Relaxed structures from a DFT study of these cases:
- an O vacancy with added N near the interface of orthorhombic Hf0.5Zr0.5O2(100) on amorphous Al2O3
- an O vacancy near the interface of orthorhombic Hf0.5Zr0.5O2(100) on amorphous Al2O3

They can include metastable forms and reference structures, such as a clean host or a free molecule. Learned potentials proposed many of the starting structures, and made any amorphous part.

A periodic cell (Al54Hf25NO180Zr25, charge +4, net moment 1 μB), relaxed in r2SCAN:
285
Lattice="11.3069 0 0 0.0483 11.343 0 0 0 24.4208" pbc="T T T"
O 6.206 1.598 0.085
O 7.116 3.975 0.068
O 3.643 8.199 0.11
O 7.558 8.703 0.086
O 4.514 10.784 0.097
O 1.399 3.424 0.167
O 4.704 4.499 0.212
O 8.637 6.133 0.15
O 10.087 10.105 0.36
O 8.956 2.18 0.456
O 11.14 6.479 0.506
O 1.822 11.007 0.524
Zr 6.433 11.103 0.928
Zr 4.155 6.397 1.04
Zr 1.915 1.661 1.132
Zr 8.872 4.27 1.136
Zr 11.099 8.35 1.236
Hf 5.541 3.05 1.437
Hf 1.079 5.085 1.398
Hf 3.25 9.745 1.448
Hf 9.869 0.633 1.518
Hf 7.549 7.229 1.482
O 3.793 1.825 1.806
O 8.179 10.949 1.966
O 10.655 4.053 2.067
O 1.546 8.621 2.078
O 5.922 6.201 2.231
O 9.436 7.931 2.416
O 0.401 1.146 2.481
O 2.789 5.653 2.523
O 5.083 10.221 2.471
O 7.306 3.421 2.559
O 6.073 1.216 2.683
O 3.858 8.007 2.736
O 1.632 3.396 2.769
O 8.364 5.684 2.783
O 10.584 10.264 2.832
O 0.365 6.423 3.099
O 7.089 8.554 3.098
O 2.638 10.956 3.116
O 9.384 1.771 3.194
O 4.872 3.95 3.208
Zr 4.345 0.654 3.686
Zr 11.137 2.901 3.749
Zr 8.797 9.673 3.675
Zr 6.585 5.137 3.836
Zr 2.105 7.438 3.77
Hf 7.549 1.856 4.037
Hf 9.868 6.389 4.049
Hf 3.062 4.098 4.078
Hf 5.319 8.665 4.062
Hf 0.797 10.904 4.061
O 3.166 2.036 4.623
O 7.703 11.124 4.624
O 9.985 4.352 4.655
O 5.446 6.623 4.721
O 0.941 8.873 4.663
O 0.137 1.28 5.117
O 2.402 5.83 5.13
O 9.197 8.105 5.091
O 4.672 10.396 5.115
O 6.923 3.537 5.178
O 5.779 1.316 5.347
O 1.28 3.566 5.383
O 8.066 5.845 5.387
O 3.538 8.131 5.395
O 10.338 10.378 5.41
O 8.836 2.035 5.809
O 4.326 4.304 5.842
O 11.112 6.579 5.814
O 6.606 8.86 5.81
O 2.074 11.092 5.83
Zr 6.494 10.91 6.339
Zr 1.936 1.801 6.354
Zr 8.743 4.085 6.363
Zr 4.214 6.365 6.378
Zr 10.983 8.639 6.366
Hf 9.97 0.621 6.679
Hf 5.469 2.877 6.688
Hf 0.955 5.155 6.68
Hf 7.737 7.433 6.693
Hf 3.227 9.713 6.7
O 3.759 1.74 7.289
O 10.57 4.013 7.305
O 6.048 6.284 7.324
O 1.52 8.591 7.32
O 8.299 10.854 7.312
O 0.442 1.105 7.733
O 7.229 3.409 7.747
O 2.708 5.665 7.725
O 9.493 7.945 7.764
O 5.008 10.216 7.789
O 6.106 1.155 8.004
O 1.609 3.392 8.019
O 8.436 5.65 7.994
O 3.905 7.923 8.042
O 10.629 10.196 8.027
O 9.383 1.795 8.453
O 4.876 4.027 8.505
O 0.374 6.299 8.462
O 7.136 8.573 8.464
O 2.652 10.802 8.51
Zr 4.335 0.623 9.011
Zr 11.118 2.85 8.981
Zr 6.618 5.117 8.969
Zr 2.099 7.391 8.969
Zr 8.812 9.736 9.042
Hf 7.558 1.84 9.308
Hf 3.06 4.027 9.324
Hf 9.871 6.385 9.298
Hf 5.312 8.725 9.336
Hf 0.791 10.832 9.274
O 3.152 1.999 9.917
O 10.178 4.364 10.041
O 0.9 8.797 9.967
O 7.697 11.217 9.962
O 5.766 6.729 10.077
O 0.139 1.19 10.311
O 2.46 5.756 10.26
O 6.964 3.524 10.361
O 9.185 8.065 10.403
O 8.126 5.719 10.53
O 4.644 10.404 10.499
O 5.676 1.39 10.72
O 1.309 3.483 10.716
O 3.542 8.069 10.701
O 10.293 10.39 10.656
O 6.67 9.072 10.99
O 8.896 2.039 11.083
O 11.063 6.623 11.194
O 2.015 10.917 11.209
O 4.369 4.339 11.258
Hf 7.356 7.329 11.443
Zr 1.871 1.573 11.517
Zr 8.698 4 11.556
Zr 11.02 8.662 11.577
Zr 3.926 6.303 11.711
Zr 6.477 11.017 11.713
Hf 0.711 5.006 11.872
Hf 10 0.65 12.064
Hf 3.344 9.625 12.096
Hf 5.378 2.836 12.205
O 5.801 6.889 12.593
O 3.444 1.969 12.709
O 2.181 6.013 12.744
O 8.396 10.889 12.685
O 10.367 4.198 12.754
O 0.362 1.588 12.933
O 1.349 8.569 12.856
O 7.146 3.674 13.002
O 6.231 1.125 13.236
O 8.355 6.203 13.237
O 8.604 8.357 13.165
O 5.137 10.006 13.162
O 10.796 10.236 13.3
N 9.292 7.208 13.435
O 3.664 7.737 13.566
O 9.391 1.996 13.802
O 1.341 3.859 13.813
O 2.788 10.461 13.882
Al 10.951 2.951 13.965
Al 2.873 2.876 14.128
O 4.428 3.735 14.117
Al 5.307 7.494 14.142
Al 9.146 9.92 14.075
Al 1.961 7.124 14.186
Al 1.135 9.884 14.245
Al 7.904 2.752 14.319
Al 6.502 0.357 14.826
O 0.292 6.328 14.837
Al 7.644 5.689 14.916
O 5.869 5.953 14.923
Al 4.264 10.051 14.903
O 7.904 10.536 15.22
Al 4.42 4.975 15.319
O 2.78 5.725 15.33
O 8.221 4.128 15.407
O 1.537 8.441 15.382
O 5.525 8.604 15.421
O 7.084 1.828 15.51
Al 1.037 4.816 15.49
O 10.144 9.054 15.509
O 2.274 2.267 15.579
O 10.861 3.738 15.646
O 0.786 11.046 15.624
O 5.077 0.032 15.75
O 8.706 6.695 15.844
Al 10.392 7.276 15.768
O 3.347 9.909 16.434
Al 1.625 1.003 16.511
Al 9.426 3.897 16.74
Al 11.117 10.047 16.682
Al 2.311 8.666 16.979
Al 8.267 10.274 16.962
O 4.4 4.782 17.055
Al 6.14 8.182 17.058
Al 7.355 1.968 17.214
O 1.257 5.112 17.295
O 9.094 2.279 17.372
O 7.853 8.639 17.419
Al 4.373 11.034 17.448
O 6.577 6.463 17.475
O 9.842 10.89 17.476
Al 2.945 5.632 17.611
O 10.468 7.111 17.612
O 7.295 0.255 17.701
Al 8.455 6.848 17.733
O 2.794 0.633 17.795
O 0.45 1.373 17.792
O 6.489 3.248 17.849
O 3.159 7.366 17.763
O 0.862 9.271 17.87
O 5.327 9.449 17.917
Al 5.919 4.842 17.974
O 9.016 5.074 18.008
Al 10.098 1.149 18.346
Al 0.222 5.906 18.501
O 5.075 0.333 18.976
Al 1.67 1.106 19.164
Al 6.903 0.129 19.42
O 3.148 5.406 19.406
O 1.196 7.05 19.421
Al 0.311 8.551 19.429
Al 5.034 9.262 19.619
O 1.722 2.879 19.731
O 10.886 4.822 19.744
O 5.901 4.955 19.719
O 8.082 6.822 19.672
O 10.254 2.174 19.829
Al 3.128 7.264 19.829
O 3.25 9.22 19.845
O 8.87 0.221 19.895
O 5.059 7.52 19.87
Al 9.079 5.126 19.992
O 0.564 11.137 19.966
O 9.967 8.861 20.067
O 6.862 1.637 20.331
O 4.497 2.856 20.326
O 8.14 3.716 20.328
Al 3.096 3.895 20.285
Al 6.37 6.489 20.347
O 6.466 10.053 20.335
Al 4.475 1.107 20.433
Al 0.141 3.285 20.41
O 2.79 0.583 20.49
Al 6.309 3.387 20.521
Al 8.642 2.011 20.639
Al 10.264 10.608 20.648
Al 2.139 10.294 20.799
O 0.956 8.958 21.068
Al 9.002 7.712 21.161
O 9.341 5.994 21.578
O 3.081 7.196 21.805
O 5.038 0.327 21.949
O 2.569 4.309 21.961
O 7.801 8.728 22
O 0.255 2.818 22.118
O 6.488 6.271 22.074
Al 6.357 10.333 22.091
O 6.272 3.515 22.31
O 8.772 2.059 22.396
O 0.507 6.35 22.433
O 2.853 10.14 22.443
O 10.304 10.576 22.387
Al 0.335 8.103 22.461
O 5.347 8.916 22.535
Al 2.171 5.913 22.648
Al 3.648 8.584 22.81
Al 1.824 3.006 22.928
O 9.916 8.003 22.876
Al 3.703 0.189 23.123
Al 6.639 7.797 23.096
Al 10.085 6.005 23.3
O 2.763 1.626 23.399
Al 7.348 2.486 23.431
Al 10.218 2.489 23.396
Al 6.081 4.992 23.403
Al 8.871 9.609 23.392
O 7.464 10.897 23.372
O 10.051 4.234 23.78
Al 0.269 10.702 23.817
O 0.845 8.964 23.862
O 11.158 1.119 24.216
O 5.938 6.705 24.321
O 2.429 5.859 24.378

A periodic cell (Al54Hf25NO180Zr25, charge +5), relaxed in HSE06:
285
Lattice="11.3069 0 0 0.0483 11.343 0 0 0 24.4208" pbc="T T T"
O 6.219 1.601 0.101
O 7.123 3.982 0.097
O 3.649 8.19 0.108
O 7.581 8.683 0.072
O 4.527 10.776 0.09
O 1.405 3.411 0.182
O 4.718 4.515 0.226
O 8.65 6.12 0.166
O 8.948 2.192 0.445
O 10.088 10.097 0.367
O 11.152 6.495 0.506
O 1.83 11.016 0.513
Zr 6.424 11.123 0.943
Zr 4.163 6.397 1.045
Zr 1.922 1.653 1.137
Zr 8.88 4.272 1.146
Zr 11.106 8.349 1.244
Hf 5.544 3.054 1.447
Hf 1.084 5.086 1.4
Hf 3.252 9.745 1.444
Hf 9.87 0.633 1.523
Hf 7.561 7.232 1.486
O 3.79 1.832 1.815
O 8.172 10.963 1.966
O 10.656 4.074 2.078
O 1.541 8.645 2.087
O 5.924 6.23 2.241
O 9.445 7.94 2.422
O 0.406 1.157 2.476
O 2.79 5.668 2.518
O 5.08 10.235 2.466
O 7.306 3.431 2.564
O 6.065 1.223 2.688
O 3.852 8.019 2.732
O 1.628 3.409 2.773
O 8.364 5.689 2.784
O 10.568 10.287 2.837
O 0.373 6.449 3.091
O 7.099 8.574 3.09
O 2.644 10.976 3.102
O 9.393 1.796 3.178
O 4.879 3.977 3.201
Zr 4.341 0.655 3.681
Zr 11.141 2.906 3.741
Zr 8.795 9.675 3.671
Zr 6.588 5.143 3.828
Zr 2.106 7.446 3.763
Hf 7.556 1.861 4.032
Hf 9.874 6.394 4.049
Hf 3.065 4.107 4.072
Hf 5.324 8.663 4.056
Hf 0.801 10.906 4.056
O 3.191 2.049 4.627
O 7.729 11.131 4.634
O 10.011 4.363 4.659
O 5.468 6.634 4.727
O 0.959 8.882 4.668
O 0.149 1.29 5.104
O 2.411 5.841 5.118
O 9.207 8.116 5.09
O 4.686 10.4 5.106
O 6.931 3.546 5.159
O 5.794 1.313 5.339
O 1.294 3.569 5.379
O 8.079 5.847 5.377
O 3.552 8.131 5.383
O 10.358 10.38 5.41
O 8.852 2.054 5.788
O 4.337 4.326 5.829
O 11.121 6.599 5.81
O 6.62 8.876 5.808
O 2.091 11.113 5.811
Zr 1.943 1.808 6.335
Zr 8.751 4.089 6.343
Zr 6.499 10.912 6.322
Zr 4.223 6.368 6.361
Zr 10.989 8.644 6.356
Hf 9.974 0.629 6.661
Hf 5.466 2.881 6.665
Hf 0.955 5.16 6.669
Hf 7.74 7.432 6.687
Hf 3.227 9.717 6.68
O 3.753 1.765 7.291
O 10.57 4.033 7.304
O 6.051 6.294 7.316
O 1.521 8.609 7.314
O 8.291 10.884 7.327
O 0.447 1.121 7.71
O 7.228 3.416 7.702
O 2.709 5.682 7.705
O 9.496 7.96 7.769
O 5.012 10.228 7.778
O 6.094 1.16 7.989
O 1.61 3.406 8.01
O 8.445 5.657 7.975
O 3.901 7.934 8.021
O 10.625 10.209 8.012
O 9.4 1.82 8.424
O 4.886 4.034 8.491
O 0.381 6.313 8.469
O 7.145 8.572 8.477
O 2.666 10.829 8.485
Zr 6.635 5.095 8.928
Zr 2.113 7.381 8.938
Zr 4.333 0.639 8.991
Zr 11.124 2.867 8.955
Zr 8.818 9.74 9.022
Hf 0.802 10.854 9.234
Hf 7.572 1.812 9.266
Hf 3.07 4.024 9.312
Hf 9.87 6.392 9.298
Hf 5.294 8.749 9.31
O 3.169 2.004 9.922
O 0.941 8.813 9.933
O 5.759 6.718 10.049
O 7.709 11.204 9.974
O 10.225 4.386 10.053
O 2.502 5.768 10.239
O 0.154 1.208 10.273
O 7.032 3.511 10.273
O 9.181 8.087 10.425
O 8.133 5.699 10.497
O 4.633 10.433 10.485
O 10.315 10.405 10.632
O 5.692 1.401 10.722
O 1.328 3.492 10.697
O 3.571 8.069 10.695
O 8.921 2.02 11.043
O 6.622 9.085 10.979
O 11.052 6.669 11.225
O 2.002 10.925 11.197
O 4.391 4.338 11.276
Hf 7.295 7.323 11.33
Zr 1.853 1.58 11.482
Zr 8.684 3.949 11.509
Zr 11.09 8.7 11.518
Zr 3.928 6.293 11.704
Zr 6.462 11.017 11.697
Hf 0.679 5.003 11.841
Hf 9.993 0.642 12.045
Hf 3.341 9.628 12.076
Hf 5.331 2.797 12.245
O 5.86 6.85 12.606
O 3.393 1.955 12.712
O 10.345 4.199 12.72
O 2.164 6.006 12.713
O 8.401 10.886 12.703
O 1.371 8.577 12.838
O 0.34 1.592 12.899
O 7.144 3.614 12.949
O 8.577 6.306 13.014
O 5.128 9.96 13.149
O 6.155 1.066 13.229
O 8.582 8.348 13.248
O 10.803 10.217 13.289
N 9.133 7.231 13.563
O 3.676 7.679 13.553
O 9.37 2.041 13.798
O 1.303 3.863 13.79
Al 10.931 2.96 13.929
O 2.798 10.448 13.875
Al 2.807 2.854 14.12
O 4.369 3.694 14.141
Al 5.314 7.454 14.133
Al 9.172 9.963 14.1
Al 1.952 7.113 14.156
Al 1.149 9.875 14.24
Al 7.92 2.855 14.343
Al 6.521 0.362 14.817
O 0.246 6.339 14.816
Al 4.281 10.044 14.876
O 5.754 5.906 14.958
O 7.911 10.531 15.239
Al 4.309 4.938 15.326
O 2.701 5.705 15.325
O 1.534 8.425 15.364
O 5.565 8.559 15.418
O 7.112 1.838 15.475
O 8.158 4.175 15.524
Al 0.99 4.824 15.469
O 10.138 9.063 15.518
O 2.207 2.28 15.582
O 10.832 3.736 15.617
O 0.787 11.031 15.62
O 5.101 0.009 15.745
Al 7.322 5.684 15.749
Al 10.379 7.289 15.762
O 8.684 6.741 15.889
O 3.374 9.878 16.412
Al 1.602 0.998 16.511
Al 11.126 10.045 16.692
Al 9.463 3.875 16.763
Al 2.317 8.655 16.957
Al 8.262 10.265 16.978
O 4.307 4.761 17.072
Al 6.125 8.191 17.065
Al 7.362 1.971 17.186
O 1.183 5.119 17.289
O 6.619 6.319 17.345
O 9.095 2.274 17.401
Al 4.371 11.027 17.433
O 7.823 8.624 17.474
O 9.838 10.864 17.488
Al 2.862 5.63 17.632
O 10.471 7.185 17.632
O 7.3 0.263 17.697
O 2.783 0.612 17.774
O 0.433 1.335 17.804
O 6.476 3.269 17.766
Al 8.589 6.926 17.825
O 3.151 7.351 17.755
O 0.884 9.269 17.864
O 5.321 9.446 17.927
Al 5.771 4.764 18.049
O 9.141 5.11 18.009
Al 10.082 1.118 18.38
Al 0.165 5.893 18.514
O 5.074 0.355 18.953
Al 1.663 1.076 19.158
Al 6.884 0.142 19.411
O 3.141 5.388 19.411
O 1.186 7.032 19.402
Al 0.327 8.549 19.425
Al 5.046 9.236 19.632
O 1.727 2.852 19.735
O 8.088 6.796 19.662
O 10.259 2.174 19.842
O 10.901 4.814 19.797
O 5.895 4.936 19.758
Al 3.121 7.248 19.833
O 5.105 7.483 19.801
O 8.889 0.224 19.884
O 3.272 9.18 19.867
Al 9.102 5.109 20.039
O 0.565 11.105 19.966
O 9.977 8.842 20.07
O 6.871 1.641 20.329
O 4.5 2.849 20.343
O 8.134 3.714 20.322
Al 3.087 3.876 20.302
O 6.456 10.068 20.334
Al 4.466 1.093 20.427
Al 0.156 3.264 20.43
Al 6.389 6.471 20.38
O 2.791 0.551 20.469
Al 8.649 2.009 20.646
Al 6.314 3.372 20.588
Al 10.267 10.592 20.654
Al 2.149 10.268 20.803
O 0.968 8.935 21.067
Al 9.024 7.717 21.198
O 9.336 5.998 21.595
O 3.099 7.176 21.797
O 5.027 0.323 21.943
O 2.557 4.3 21.965
O 7.802 8.726 21.989
O 0.263 2.805 22.133
O 6.501 6.265 22.093
Al 6.347 10.336 22.099
O 8.78 2.067 22.398
O 6.293 3.514 22.352
O 0.513 6.355 22.442
O 2.86 10.126 22.443
O 10.303 10.564 22.39
Al 0.339 8.105 22.474
O 5.352 8.898 22.511
Al 2.174 5.909 22.654
Al 3.657 8.571 22.81
Al 1.825 2.999 22.946
O 9.918 8.002 22.876
Al 3.698 0.179 23.129
Al 6.65 7.799 23.103
Al 10.096 6.006 23.324
O 2.766 1.621 23.404
Al 10.225 2.492 23.405
Al 6.096 4.996 23.437
Al 8.866 9.61 23.401
O 7.451 10.884 23.383
Al 7.387 2.488 23.477
O 10.062 4.236 23.795
Al 0.262 10.699 23.826
O 0.841 8.968 23.872
O 11.146 1.113 24.226
O 5.947 6.71 24.329
O 2.442 5.849 24.378

A periodic cell (Al54Hf25NO180Zr25, charge +4, net moment 1 μB), relaxed in HSE06:
285
Lattice="11.3069 0 0 0.0483 11.343 0 0 0 24.4208" pbc="T T T"
O 6.216 1.602 0.099
O 7.12 3.977 0.084
O 3.646 8.191 0.118
O 7.581 8.672 0.07
O 4.515 10.786 0.099
O 1.397 3.409 0.18
O 4.715 4.511 0.224
O 8.647 6.113 0.166
O 10.085 10.093 0.371
O 8.954 2.191 0.454
O 11.15 6.488 0.508
O 1.82 11.012 0.52
Zr 6.421 11.122 0.937
Zr 4.162 6.393 1.044
Zr 1.918 1.651 1.134
Zr 8.876 4.265 1.142
Zr 11.104 8.341 1.241
Hf 5.542 3.055 1.447
Hf 1.082 5.084 1.402
Hf 3.247 9.746 1.449
Hf 9.868 0.632 1.523
Hf 7.559 7.227 1.482
O 3.785 1.837 1.816
O 8.166 10.964 1.964
O 10.65 4.079 2.083
O 1.536 8.645 2.091
O 5.92 6.228 2.242
O 9.441 7.939 2.417
O 0.403 1.159 2.477
O 2.789 5.668 2.521
O 5.077 10.236 2.468
O 7.302 3.432 2.563
O 6.061 1.227 2.692
O 3.847 8.021 2.741
O 1.624 3.412 2.779
O 8.359 5.688 2.789
O 10.561 10.292 2.847
O 0.372 6.451 3.091
O 7.093 8.574 3.083
O 2.641 10.98 3.107
O 9.39 1.796 3.183
O 4.878 3.978 3.204
Zr 4.34 0.657 3.687
Zr 11.136 2.908 3.747
Zr 8.786 9.675 3.67
Zr 6.585 5.145 3.833
Zr 2.103 7.447 3.768
Hf 7.554 1.863 4.038
Hf 9.873 6.393 4.049
Hf 3.064 4.107 4.079
Hf 5.322 8.668 4.058
Hf 0.797 10.909 4.062
O 3.192 2.051 4.633
O 7.726 11.136 4.631
O 10.011 4.364 4.668
O 5.47 6.638 4.732
O 0.963 8.887 4.673
O 0.15 1.293 5.108
O 2.412 5.843 5.12
O 9.208 8.117 5.079
O 4.684 10.405 5.107
O 6.93 3.549 5.165
O 5.796 1.317 5.351
O 1.295 3.571 5.389
O 8.082 5.846 5.387
O 3.552 8.134 5.396
O 10.363 10.384 5.42
O 8.855 2.061 5.794
O 4.338 4.33 5.835
O 11.127 6.603 5.805
O 6.625 8.885 5.793
O 2.093 11.118 5.819
Zr 1.943 1.808 6.347
Zr 6.499 10.914 6.333
Zr 8.747 4.091 6.357
Zr 4.221 6.374 6.374
Zr 10.987 8.646 6.361
Hf 9.975 0.633 6.671
Hf 5.468 2.887 6.68
Hf 0.956 5.167 6.676
Hf 7.736 7.441 6.684
Hf 3.229 9.721 6.695
O 3.752 1.773 7.303
O 10.565 4.048 7.32
O 6.047 6.31 7.325
O 1.516 8.625 7.33
O 8.295 10.898 7.317
O 0.445 1.126 7.719
O 7.227 3.423 7.716
O 2.706 5.692 7.709
O 9.493 7.96 7.741
O 5.008 10.235 7.778
O 6.091 1.17 8.003
O 1.606 3.412 8.019
O 8.429 5.665 7.999
O 3.9 7.944 8.039
O 10.621 10.214 8.025
O 9.398 1.828 8.434
O 7.141 8.613 8.437
O 4.886 4.057 8.499
O 0.383 6.326 8.462
O 2.661 10.832 8.5
Zr 4.334 0.632 9.005
Zr 11.125 2.863 8.966
Zr 6.628 5.125 8.96
Zr 2.103 7.403 8.96
Zr 8.812 9.743 9.024
Hf 7.569 1.832 9.282
Hf 3.069 4.034 9.318
Hf 9.874 6.391 9.295
Hf 5.324 8.729 9.329
Hf 0.798 10.831 9.265
O 3.178 2.017 9.929
O 0.916 8.808 9.972
O 7.707 11.217 9.962
O 10.214 4.376 10.064
O 5.807 6.744 10.06
O 2.494 5.774 10.237
O 0.157 1.202 10.287
O 7.023 3.534 10.293
O 9.186 8.08 10.354
O 4.66 10.415 10.487
O 8.15 5.723 10.554
O 5.692 1.403 10.729
O 1.323 3.501 10.708
O 3.562 8.073 10.699
O 10.307 10.399 10.65
O 6.68 9.077 10.985
O 8.912 2.032 11.058
O 11.043 6.653 11.205
O 2.032 10.942 11.2
O 4.389 4.35 11.279
Hf 7.364 7.333 11.445
Zr 1.862 1.59 11.492
Zr 8.687 3.969 11.529
Zr 11.017 8.683 11.569
Zr 3.906 6.306 11.711
Zr 6.479 11.015 11.699
Hf 0.667 5.008 11.859
Hf 10.005 0.652 12.063
Hf 3.342 9.629 12.088
Hf 5.33 2.808 12.241
O 5.788 6.902 12.577
O 3.405 1.973 12.721
O 2.151 6.015 12.718
O 8.401 10.883 12.685
O 10.329 4.222 12.759
O 1.336 8.584 12.845
O 0.357 1.625 12.901
O 7.139 3.628 12.971
O 8.808 8.347 13.055
O 6.201 1.087 13.233
O 5.133 9.983 13.151
O 8.285 6.281 13.313
O 10.816 10.273 13.299
N 9.279 7.177 13.544
O 3.647 7.709 13.551
O 9.394 2 13.783
O 1.314 3.87 13.811
O 2.797 10.447 13.882
Al 10.936 2.97 13.956
Al 2.828 2.873 14.138
O 4.401 3.701 14.146
Al 5.285 7.476 14.133
Al 9.173 9.917 14.062
Al 1.949 7.107 14.181
Al 1.145 9.876 14.246
Al 7.907 2.745 14.307
Al 6.511 0.324 14.816
O 0.289 6.328 14.849
O 5.832 5.932 14.916
Al 4.267 10.033 14.9
Al 7.602 5.683 14.968
O 7.91 10.498 15.208
Al 4.39 4.956 15.331
O 2.761 5.706 15.314
O 8.2 4.117 15.403
O 1.55 8.433 15.371
O 5.517 8.577 15.417
O 7.115 1.789 15.489
Al 1.022 4.816 15.498
O 10.148 9.041 15.496
O 2.221 2.266 15.582
O 10.839 3.747 15.643
O 0.791 11.025 15.633
O 5.09 0.004 15.75
Al 10.358 7.257 15.75
O 8.681 6.669 15.888
O 3.354 9.89 16.436
Al 1.613 0.989 16.52
Al 9.409 3.89 16.742
Al 11.118 10.023 16.681
Al 2.311 8.65 16.974
Al 8.267 10.256 16.955
O 4.378 4.781 17.067
Al 6.134 8.17 17.058
Al 7.358 1.953 17.196
O 1.249 5.106 17.3
O 9.094 2.268 17.375
O 7.843 8.628 17.422
Al 4.373 11.018 17.447
O 6.566 6.449 17.474
O 9.841 10.871 17.468
Al 2.929 5.622 17.641
O 10.456 7.101 17.604
O 7.302 0.243 17.696
Al 8.452 6.835 17.749
O 2.791 0.621 17.79
O 0.444 1.342 17.808
O 6.491 3.252 17.784
O 3.148 7.352 17.772
O 0.862 9.251 17.867
O 5.325 9.434 17.927
Al 5.908 4.829 17.973
O 9.018 5.061 18.021
Al 10.086 1.127 18.354
Al 0.204 5.901 18.497
O 5.077 0.341 18.962
Al 1.667 1.082 19.167
Al 6.893 0.123 19.413
O 3.141 5.391 19.427
O 1.187 7.037 19.422
Al 0.32 8.546 19.437
Al 5.035 9.234 19.627
O 1.723 2.856 19.744
O 10.887 4.807 19.745
O 5.908 4.929 19.718
O 8.08 6.806 19.678
O 10.253 2.161 19.834
Al 3.121 7.251 19.842
O 8.878 0.212 19.891
O 5.06 7.495 19.876
O 3.255 9.196 19.859
Al 9.082 5.111 19.998
O 0.569 11.108 19.975
O 9.976 8.846 20.076
O 6.865 1.631 20.326
O 4.497 2.844 20.349
O 8.139 3.704 20.339
Al 3.092 3.877 20.302
O 6.448 10.058 20.341
Al 4.475 1.092 20.431
Al 0.141 3.27 20.412
Al 6.372 6.466 20.351
O 2.794 0.558 20.484
Al 6.312 3.376 20.55
Al 8.642 2 20.644
Al 10.265 10.591 20.654
Al 2.144 10.274 20.806
O 0.962 8.941 21.078
Al 9.006 7.7 21.168
O 9.347 5.985 21.579
O 3.081 7.184 21.815
O 5.03 0.321 21.952
O 2.557 4.298 21.971
O 7.802 8.722 21.991
O 0.249 2.812 22.123
O 6.491 6.261 22.078
Al 6.346 10.327 22.101
O 6.282 3.512 22.331
O 8.77 2.052 22.401
O 0.509 6.347 22.446
O 2.856 10.126 22.449
O 10.297 10.559 22.393
Al 0.331 8.097 22.472
O 5.349 8.902 22.537
Al 2.17 5.905 22.658
Al 3.652 8.571 22.817
Al 1.812 2.997 22.939
O 9.912 7.99 22.876
Al 3.694 0.181 23.126
Al 6.646 7.789 23.093
Al 10.087 6 23.307
O 2.754 1.619 23.406
Al 10.215 2.488 23.401
Al 6.091 4.993 23.418
Al 8.865 9.595 23.396
O 7.445 10.876 23.391
Al 7.364 2.491 23.452
O 10.055 4.231 23.793
Al 0.255 10.693 23.825
O 0.834 8.961 23.872
O 11.144 1.11 24.22
O 5.945 6.701 24.324
O 2.44 5.847 24.384
